amorphous In-Ga-Zn oxide (In:Ga:Zn = 3:1:1), In atom (bonded to 4 O; to 5 O without the defect; 2.86 Å from the defect) at an O vacancy holding one H (charge +1; as H on metal; the missing O was bonded to 2 In, 1 Ga and 1 Zn; nearest metals Ga at 1.8 Å, Zn at 2.3 Å, In at 2.6 Å, In at 2.9 Å and In at 3.1 Å) by r²SCAN (remark: not checked against measurements; a learned potential made the glass; without the cell's charged background, about 0.2 eV higher per unit of positive charge; with the core hole its sign may differ) → In 1s binding energy shift without final-state effects, relative to the In average in the defect-free film 0.28 eV, initial-state chemical shift of the In 1s XPS binding energy from the same atom's defect-free value 0.04 eV
gas-phase ligand exchange Pt(acac)2 + Al(CH3)2Cl → Pt(acac)Cl + Al(acac)(CH3)2, acac: acetylacetonate by PBE0-D3(BJ)//ωB97X-D3(BJ) (remark: not checked against measurements) → singlet TS enthalpy at 298 K with respect to the isolated reactants (step 2 of 2) -82.5 kJ/mol
hydroxylated α-quartz SiO₂(101̄0) with 7.6 vicinal silanols nm⁻², etch step (*O)3Si(OH) + HF(g) + HF(g) → (*O)2SiF(OH) + *OH + HF(g) (HF breaking the Si-O back bond, with a second HF as the proton's relay), simulation cell of 1.31 nm² by rev-vdW-DF2//r2SCAN+rVV10 (remark: not checked against measurements) → co-adsorption energy of the two reactant molecules (negative if bound) -1.10 eV, overall reaction energy (isolated reactants to isolated products) 1.46 eV, ΔE_rxn (separated reactants → separated products, best site found) -0.36 eV, reaction energy before product desorption (relative to isolated reactants) 0.70 eV
amorphous oxide of In and Ga in the atomic ratio 1:5, O atom (bonded to 2 Ga at 1.81 to 1.83 Å) (the lower in coupling of 2 such), quenched sample no. 6, free of defects by r2SCAN with semicore states (remark: such values missed their lab check; a learned potential made the glass; the sign means little, as η is near 1) → ¹⁷O quadrupolar coupling constant C_Q -4.86 MHz
(2×1)-reconstructed Si(100) surface with each dimer atom capped by a single H, band of the Ru-C stretch of CH bonded to two C and Ru (mixed with the skeletal bend at CH bonded to two C and Ru; one mode per cell) at the reacting site after the step Si-H* + Ru(EtCp)(dmpd) → Si-Ru(EtCp)* + Hdmpd (dmpd = 2,4-dimethylpentadienyl), in-plane cell area of 1.2 nm² by GGA-PBEsol (remark: not checked against measurements; the product may have lower forms; rough, from few k-points) → sum of the two in-plane components of the infrared intensity per cell 30 km/mol
Ti5Si3 in P63/mcm, Mg migration by the vacancy mechanism, on Ti's site, paired with a vacancy of Ti by PBEsol on r2SCAN geometries (remark: the same calculation in r2SCAN missed its lab check; a structure wasn't relaxed in its final electronic state) → Q at fixed vacancy concentration 2.65 eV
WSi2 in I4/mmm, Cl migration by the interstitial mechanism, at the highest saddle for diffusion within the (001) plane, Cl next to 2 Si and 3 W, host Si displaced off the lattice sites by r²SCAN → partial charge on chlorine from Bader analysis -1.12 e, V_Bader(Cl) 14.0 Å3
Si₃N₄/Al₀.₂₅Ga₀.₇₅N (polar faces), N atom (bonded to 2 Si at 1.70 to 1.73 Å and 1 Ga at 1.86 Å; 2.9 Å from the defect's centre; 1.1 Å into the amorphous Si3N4 from the interface at the metal face (0001) of Al0.25Ga0.75N) at an N dangling bond (backed by two Si and one Al) with Se in place of the N (charge 0; 1.4 Å into the amorphous Si3N4 from the interface at the metal face (0001) of Al0.25Ga0.75N) in a stack by PBEsol ΔSCF on HSE06 geometries (remark: atoms' shifts narrowly missed their lab check; one small model of the interface) → N 1s CLS vs. the same atom with the defect absent -0.13 eV, initial-state contribution to the N 1s core-level shift relative to the same atom without the defect -0.16 eV, final-state (screening) contribution to the N 1s binding energy shift relative to the same atom in the defect-free structure 0.03 eV
aluminum nitride, oxygen–scandium defect pair (O_N–Sc_Al), charge -1, atom: Al with 1 O at 1.77 Å and 3 N at 1.87 to 1.91 Å, 1.8 Å from the defect by HSE06 ΔSCF on r2SCAN geometries (remark: such values missed their lab check, which had only other elements) → change in aluminum 2p binding energy from its perfect-crystal value -0.21 eV
diffusion of the pair of substitutional Cu and a vacancy on Ta sites along the (10-12) twin boundary in WC-type TaN by RPBE (remark: not checked against measurements; the defect probably lies lower away from the boundary) → barrier height for diffusive migration along [12̄10] 3.26 eV, barrier height for diffusive migration along [101̄1̄] 4.31 eV
Ru(C2H5)Cp(CO)2 adsorbed on Ru(10-15) precovered with 11.8 H per nm², in-plane cell area 1.69 nm² by rev-vdW-DF2 (remark: this method missed its lab check on clean surfaces; it binds differently on the clean surface) → coverage-induced change in adsorption energy from the clean surface (positive if weaker) 1.44 eV
V_N near the a-Al₂O₃/a-Si₃N₄ interface, interface 2, depth 1.8 Å into a-Si₃N₄, 3 silicon neighbors by r²SCAN (remark: one site in one model; the same calculation in HSE06 missed its lab check) → trap energy ET − EV for the +1/0 transition, with respect to the a-Si₃N₄ valence band 2.12 eV, trap energy ET − EV for the 0/-1 transition, with respect to the a-Si₃N₄ valence band 2.35 eV